Simulation summary

DFT-LDA gives Ge1 Ni3 (P6_3/mmc) (+2.4% uniaxial strain along [1-100]) a minimum optical phonon frequency ω_min at the Γ point (imaginary modes negative) of 33.08 cm⁻¹.

HSE06+BSE predicts that AlTaO4 (aluminum orthotantalate) (Cmmm) (on the lattice of GaTaO4) has a binding energy E_b of the lowest-energy direct exciton of 0.644 eV and a BSE refractive index at 589 nm of 2.168.

PET-OMat-S (machine-learned potential) gives MgZnS2 (I-42d) (+1% uniaxial strain along [110]) an atomic volume of 21.7 Å³/atom.

HSE06 hybrid DFT predicts that stannite Cu2CdSnS4 (I-42m) (+1.2% uniaxial strain along [001]) has an atomic volume of 21.6 Å³/atom.